First-principles data

Lu<sub>2</sub>O<sub>7</sub>Sc<sub>3</sub> [C2/m] by r²SCAN -> modulus of elasticity in shear 106 GPa, Young's modulus (Y) 268 GPa
pyrite-type S<sub>2</sub>Zn by r²SCAN -> modulus of elasticity in shear 41 GPa, Young's modulus (Y) 105 GPa
AlB<sub>2</sub>CrO<sub>6</sub> [R-3] by r2SCAN+U -> modulus of elasticity in shear 140 GPa, Young's modulus (Y) 346 GPa
W3N [R-3c] by r²SCAN -> modulus of elasticity in shear 157 GPa, Young's modulus (Y) 410 GPa
B<sub>3</sub>Mo<sub>2</sub>O<sub>12</sub>Ta [I4<sub>1</sub>/amd] by r2SCAN+U -> modulus of elasticity in shear 148 GPa, Young's modulus (Y) 375 GPa
Be<sub>3</sub>Pd<sub>2</sub>Zr [P6/mmm] by r2SCAN+rVV10 -> modulus of elasticity in shear 64 GPa, Young's modulus (Y) 169 GPa
Ir<sub>2</sub>OSc<sub>6</sub> [P2<sub>1</sub>/c] by r²SCAN -> modulus of elasticity in shear 35 GPa, Young's modulus (Y) 94 GPa
CsBaYWO6 [F-43m] by r²SCAN -> modulus of elasticity in shear 76 GPa, Young's modulus (Y) 194 GPa